{"formula": "Cu", "sg": "Fm-3m", "case": "in compression along [110], other stresses relaxed", "xc": "r2SCAN meta-GGA", "remark": "past the first instability in r2SCAN", "transverse strain ε_⊥ orthogonal to [001] and the load under an applied compressive strain of 8% [%]": -0.7, "transverse strain ε_⊥ orthogonal to [001] and the load under an applied compressive strain of 10% [%]": -1.0, "transverse strain ε_⊥ orthogonal to [001] and the load under an applied compressive strain of 12% [%]": -0.9, "transverse strain ε_⊥ orthogonal to [001] and the load under an applied compressive strain of 14% [%]": -1.0, "transverse strain ε_⊥ orthogonal to [001] and the load under an applied compressive strain of 16% [%]": -0.7, "transverse strain ε_⊥ orthogonal to [001] and the load under an applied compressive strain of 18% [%]": -0.7}
{"formula": "GaN", "sg": "P6_3mc, no. 186", "case": "hexagonal wurtzite, compressive loading parallel to [0001], cell otherwise free to deform", "xc": "r2SCAN meta-GGA", "lateral strain in the [2-1-10] direction at 0.8% axial compression [%]": 0.2, "lateral strain in the [2-1-10] direction at 2% axial compression [%]": 0.4, "lateral strain in the [2-1-10] direction at 4% axial compression [%]": 0.9, "lateral strain in the [2-1-10] direction at 6% axial compression [%]": 1.4, "lateral strain in the [2-1-10] direction at 8% axial compression [%]": 2.0, "lateral strain in the [2-1-10] direction at 10% axial compression [%]": 2.6}
{"formula": "GaAs", "sg": "F-43m", "case": "in tension along [210], other stresses relaxed", "xc": "r2SCAN meta-GGA", "[001] lateral strain at a longitudinal tensile strain of 30% [%]": -16.5}
{"formula": "RuAl", "sg": "Pm-3m, no. 221", "case": "under [221] uniaxial tensile stress", "xc": "r2SCAN meta-GGA", "remark": "run without spin, though a magnetic state lies lower at the highest stress; past the first instability in r2SCAN", "[1-10] lateral strain at a longitudinal tensile strain of 15% [%]": -2.7, "[1-10] lateral strain at a longitudinal tensile strain of 17.5% [%]": -3.3, "[1-10] lateral strain at a longitudinal tensile strain of 20% [%]": -3.9, "[1-10] lateral strain at a longitudinal tensile strain of 22.5% [%]": -4.5}
{"formula": "BN", "sg": "F-43m, no. 216", "case": "under [100] uniaxial tensile stress", "xc": "r2SCAN meta-GGA", "remark": "past the first instability in r2SCAN", "transverse strain ε_⊥ orthogonal to [010] and the load under an applied tensile strain of 42.5% [%]": 1.3, "transverse strain ε_⊥ orthogonal to [010] and the load under an applied tensile strain of 45% [%]": 1.7, "transverse strain ε_⊥ orthogonal to [010] and the load under an applied tensile strain of 47.5% [%]": 2.1, "transverse strain ε_⊥ orthogonal to [010] and the load under an applied tensile strain of 50% [%]": 2.6, "transverse strain ε_⊥ orthogonal to [010] and the load under an applied tensile strain of 52.5% [%]": 3.1}
{"formula": "GeTe", "sg": "R3m, no. 160", "case": "polar rhombohedral structure, in tension along [10-10], other stresses relaxed", "xc": "r2SCAN meta-GGA", "remark": "past the peak, where the crystal may have given way", "[-12-10] lateral strain at a longitudinal tensile strain of 2.5% [%]": -0.9}
{"formula": "CaF2", "sg": "Fm-3m, no. 225", "case": "fluorite structure, uniaxial tension along [100], all other stress components relaxed", "xc": "r2SCAN meta-GGA", "remark": "past the first instability in r2SCAN", "transverse strain ε_⊥ orthogonal to [010] and the load under an applied tensile strain of 42.5% [%]": -1.1, "transverse strain ε_⊥ orthogonal to [010] and the load under an applied tensile strain of 45% [%]": -0.6, "transverse strain ε_⊥ orthogonal to [010] and the load under an applied tensile strain of 47.5% [%]": -0.1, "transverse strain ε_⊥ orthogonal to [010] and the load under an applied tensile strain of 50% [%]": 0.4, "transverse strain ε_⊥ orthogonal to [010] and the load under an applied tensile strain of 52.5% [%]": 1.0, "transverse strain ε_⊥ orthogonal to [010] and the load under an applied tensile strain of 55% [%]": 1.6}
{"formula": "Si", "sg": "Fd-3m", "case": "ordered alloy with Bi on 1 of 16 Si sites, neutral Si15Bi cell of symmetry F-43m, in tension along [111], other stresses relaxed", "xc": "r2SCAN meta-GGA", "transverse strain ε_⊥ orthogonal to [1-10] and the load under an applied tensile strain of 1% [%]": -0.2, "transverse strain ε_⊥ orthogonal to [1-10] and the load under an applied tensile strain of 2.5% [%]": -0.6, "transverse strain ε_⊥ orthogonal to [1-10] and the load under an applied tensile strain of 5% [%]": -1.1, "transverse strain ε_⊥ orthogonal to [1-10] and the load under an applied tensile strain of 7.5% [%]": -1.4, "transverse strain ε_⊥ orthogonal to [1-10] and the load under an applied tensile strain of 10% [%]": -1.6, "transverse strain ε_⊥ orthogonal to [1-10] and the load under an applied tensile strain of 12.5% [%]": -1.8}
{"formula": "Ni", "sg": "Fm-3m, no. 225", "case": "under [110] uniaxial tensile stress", "xc": "DFT (PBEsol)", "[001] lateral strain at a longitudinal tensile strain of 1% [%]": -0.5, "[001] lateral strain at a longitudinal tensile strain of 2.5% [%]": -1.5, "[001] lateral strain at a longitudinal tensile strain of 5% [%]": -3.1, "[001] lateral strain at a longitudinal tensile strain of 6.2% [%]": -4.0, "[001] lateral strain at a longitudinal tensile strain of 7.5% [%]": -4.9, "[001] lateral strain at a longitudinal tensile strain of 8.5% [%]": -5.7}
{"formula": "Ta", "sg": "Im-3m, no. 229", "case": "under uniaxial compression along [111], all other stress components relaxed", "xc": "r2SCAN meta-GGA", "transverse strain ε_⊥ orthogonal to [1-10] and the load under an applied compressive strain of 0.8% [%]": 0.3, "transverse strain ε_⊥ orthogonal to [1-10] and the load under an applied compressive strain of 2% [%]": 0.7, "transverse strain ε_⊥ orthogonal to [1-10] and the load under an applied compressive strain of 4% [%]": 1.5, "transverse strain ε_⊥ orthogonal to [1-10] and the load under an applied compressive strain of 6% [%]": 2.5, "transverse strain ε_⊥ orthogonal to [1-10] and the load under an applied compressive strain of 8% [%]": 3.3}
{"formula": "CoSi2", "sg": "Fm-3m, no. 225", "case": "fluorite structure, uniaxial compression along [111], other stress components relaxed", "xc": "r2SCAN meta-GGA", "lateral strain in the [1-10] direction at 0.8% axial compression [%]": 0.2, "lateral strain in the [1-10] direction at 2% axial compression [%]": 0.6, "lateral strain in the [1-10] direction at 4% axial compression [%]": 1.1, "lateral strain in the [1-10] direction at 6% axial compression [%]": 1.7}
{"formula": "Ir", "sg": "Fm-3m", "case": "in tension along [100], other stresses relaxed", "xc": "r2SCAN meta-GGA", "remark": "past the first instability in r2SCAN", "transverse strain ε_⊥ orthogonal to [010] and the load under an applied tensile strain of 27.5% [%]": -5.5, "transverse strain ε_⊥ orthogonal to [010] and the load under an applied tensile strain of 30% [%]": -5.8}
{"formula": "Al", "sg": "Fm-3m, no. 225", "case": "under [111] uniaxial tensile stress", "xc": "r2SCAN meta-GGA", "remark": "past the first instability in r2SCAN", "[1-10] lateral strain at a longitudinal tensile strain of 17.5% [%]": -2.7, "[1-10] lateral strain at a longitudinal tensile strain of 20% [%]": -2.9, "[1-10] lateral strain at a longitudinal tensile strain of 22.5% [%]": -3.1, "[1-10] lateral strain at a longitudinal tensile strain of 25% [%]": -3.3, "[1-10] lateral strain at a longitudinal tensile strain of 27.5% [%]": -3.4, "[1-10] lateral strain at a longitudinal tensile strain of 30% [%]": -3.5}
{"formula": "SiO2", "sg": "P3121", "case": "α-quartz structure, in tension along [10-10], other stresses relaxed", "xc": "r2SCAN meta-GGA", "transverse strain ε_⊥ orthogonal to [-12-10] and the load under an applied tensile strain of 1% [%]": -0.1, "transverse strain ε_⊥ orthogonal to [-12-10] and the load under an applied tensile strain of 2.5% [%]": -0.3, "transverse strain ε_⊥ orthogonal to [-12-10] and the load under an applied tensile strain of 5% [%]": -0.9, "transverse strain ε_⊥ orthogonal to [-12-10] and the load under an applied tensile strain of 7.5% [%]": -2.0, "transverse strain ε_⊥ orthogonal to [-12-10] and the load under an applied tensile strain of 8.8% [%]": -2.7, "transverse strain ε_⊥ orthogonal to [-12-10] and the load under an applied tensile strain of 10% [%]": -3.5}
{"formula": "W", "sg": "Im-3m, no. 229", "case": "under uniaxial compression along [111], all other stress components relaxed", "xc": "r2SCAN meta-GGA", "remark": "past the first instability in r2SCAN", "lateral strain in the [1-10] direction at 18% axial compression [%]": 5.6, "lateral strain in the [1-10] direction at 20% axial compression [%]": 6.5, "lateral strain in the [1-10] direction at 22% axial compression [%]": 7.8, "lateral strain in the [1-10] direction at 24% axial compression [%]": 8.7, "lateral strain in the [1-10] direction at 26% axial compression [%]": 9.7, "lateral strain in the [1-10] direction at 28% axial compression [%]": 10.9}
{"formula": "Al2O3", "sg": "R-3c", "case": "corundum-type structure, in compression along [10-10], other stresses relaxed", "xc": "r2SCAN meta-GGA", "transverse strain ε_⊥ orthogonal to [-12-10] and the load under an applied compressive strain of 12% [%]": 2.9, "transverse strain ε_⊥ orthogonal to [-12-10] and the load under an applied compressive strain of 14% [%]": 3.5, "transverse strain ε_⊥ orthogonal to [-12-10] and the load under an applied compressive strain of 16% [%]": 4.1, "transverse strain ε_⊥ orthogonal to [-12-10] and the load under an applied compressive strain of 18% [%]": 4.9}
{"formula": "PtAl2", "sg": "Fm-3m, no. 225", "case": "fluorite structure, uniaxial tension along [111], all other stress components relaxed", "xc": "r2SCAN meta-GGA", "remark": "past the first instability in r2SCAN", "[1-10] lateral strain at a longitudinal tensile strain of 17.5% [%]": -5.9, "[1-10] lateral strain at a longitudinal tensile strain of 20% [%]": -6.7, "[1-10] lateral strain at a longitudinal tensile strain of 22.5% [%]": -7.3, "[1-10] lateral strain at a longitudinal tensile strain of 25% [%]": -7.8, "[1-10] lateral strain at a longitudinal tensile strain of 27.5% [%]": -8.2, "[1-10] lateral strain at a longitudinal tensile strain of 30% [%]": -8.5}
{"formula": "Ru", "sg": "P6_3/mmc, no. 194", "case": "[0001] tensile test at a constant confining pressure of 8 GPa, other stresses relaxed, stress and strain measured from the hydrostatically compressed state", "xc": "r2SCAN meta-GGA", "remark": "past the first instability in r2SCAN", "[2-1-10] lateral strain at a longitudinal tensile strain of 10% [%]": -1.8, "[2-1-10] lateral strain at a longitudinal tensile strain of 12.5% [%]": -2.1, "[2-1-10] lateral strain at a longitudinal tensile strain of 15% [%]": -2.5, "[2-1-10] lateral strain at a longitudinal tensile strain of 17.5% [%]": -2.9, "[2-1-10] lateral strain at a longitudinal tensile strain of 20% [%]": -3.3, "[2-1-10] lateral strain at a longitudinal tensile strain of 22.5% [%]": -3.8}
{"formula": "NbAl3", "sg": "I4/mmm, no. 139", "case": "D022 structure, in tension along [110], other stresses relaxed", "xc": "r2SCAN meta-GGA", "[001] lateral strain at a longitudinal tensile strain of 15% [%]": -2.6, "[001] lateral strain at a longitudinal tensile strain of 17.5% [%]": -3.2, "[001] lateral strain at a longitudinal tensile strain of 20% [%]": -3.9, "[001] lateral strain at a longitudinal tensile strain of 22.5% [%]": -4.6, "[001] lateral strain at a longitudinal tensile strain of 25% [%]": -6.6}
{"formula": "SrTiO3", "sg": "Pm-3m, no. 221", "case": "cubic perovskite structure, in tension along [111], other stresses relaxed", "xc": "r2SCAN meta-GGA", "remark": "in r2SCAN the structure is unstable, or nearly so, even before it's strained; run without spin, though a magnetic state lies lower at the highest stress", "transverse strain ε_⊥ orthogonal to [1-10] and the load under an applied tensile strain of 30% [%]": -4.4, "transverse strain ε_⊥ orthogonal to [1-10] and the load under an applied tensile strain of 32.5% [%]": -4.6, "transverse strain ε_⊥ orthogonal to [1-10] and the load under an applied tensile strain of 35% [%]": -4.7, "transverse strain ε_⊥ orthogonal to [1-10] and the load under an applied tensile strain of 37.5% [%]": -4.9, "transverse strain ε_⊥ orthogonal to [1-10] and the load under an applied tensile strain of 40% [%]": -5.0, "transverse strain ε_⊥ orthogonal to [1-10] and the load under an applied tensile strain of 42.5% [%]": -5.1}
{"formula": "Co", "sg": "P63/mmc", "case": "in compression along [0001], other stresses relaxed", "xc": "DFT (PBEsol)", "lateral strain in the [2-1-10] direction at 12% axial compression [%]": 4.2, "lateral strain in the [2-1-10] direction at 14% axial compression [%]": 5.4, "lateral strain in the [2-1-10] direction at 16% axial compression [%]": 7.1, "lateral strain in the [2-1-10] direction at 17% axial compression [%]": 8.1, "lateral strain in the [2-1-10] direction at 18% axial compression [%]": 9.4}
{"formula": "Ge", "sg": "Fd-3m, no. 227", "case": "ordered alloy with Si on 1 of 8 Ge sites, neutral Ge7Si supercell, space group P-43m, uniaxial tension along [111], all other stress components relaxed", "xc": "r2SCAN meta-GGA", "[1-10] lateral strain at a longitudinal tensile strain of 1% [%]": -0.1, "[1-10] lateral strain at a longitudinal tensile strain of 2.5% [%]": -0.3, "[1-10] lateral strain at a longitudinal tensile strain of 5% [%]": -0.5, "[1-10] lateral strain at a longitudinal tensile strain of 7.5% [%]": -0.7, "[1-10] lateral strain at a longitudinal tensile strain of 10% [%]": -1.0, "[1-10] lateral strain at a longitudinal tensile strain of 12.5% [%]": -1.0}
{"formula": "BAs", "sg": "F-43m, no. 216", "case": "under [100] uniaxial tensile stress", "xc": "r2SCAN meta-GGA", "transverse strain ε_⊥ orthogonal to [010] and the load under an applied tensile strain of 15% [%]": -1.4, "transverse strain ε_⊥ orthogonal to [010] and the load under an applied tensile strain of 17.5% [%]": -1.4, "transverse strain ε_⊥ orthogonal to [010] and the load under an applied tensile strain of 20% [%]": -1.3, "transverse strain ε_⊥ orthogonal to [010] and the load under an applied tensile strain of 22.5% [%]": -1.2, "transverse strain ε_⊥ orthogonal to [010] and the load under an applied tensile strain of 25% [%]": -1.1, "transverse strain ε_⊥ orthogonal to [010] and the load under an applied tensile strain of 27.5% [%]": -1.0}
{"formula": "SiC", "sg": "P6_3mc, no. 186", "case": "4H, tensile loading ∥ [2-1-10], uniaxial stress state", "xc": "r2SCAN meta-GGA", "[0001] lateral strain at a longitudinal tensile strain of 1% [%]": -0.1, "[0001] lateral strain at a longitudinal tensile strain of 2.5% [%]": -0.2, "[0001] lateral strain at a longitudinal tensile strain of 5% [%]": -0.4, "[0001] lateral strain at a longitudinal tensile strain of 7.5% [%]": -0.6, "[0001] lateral strain at a longitudinal tensile strain of 10% [%]": -0.8, "[0001] lateral strain at a longitudinal tensile strain of 12.5% [%]": -1.0}